We ran DFT (r2SCAN) on rhombohedral Na2Mg2N (R-3m) and found that its E_form is -0.3 eV atom⁻¹.

We ran DFT (r2SCAN) on the (331) face of cubic Li2PdSi (F-43m) and found that its surface energy per unit area is 0.9 J m⁻².

We ran DFT (r2SCAN) on monoclinic Ta6O (C2/c) and found that its rigidity modulus is 82 GPa and its E is 219 GPa.

When GeO2 (C2/m) is calculated with B3LYP, the magnetization M is 0.0 μ_B/atom.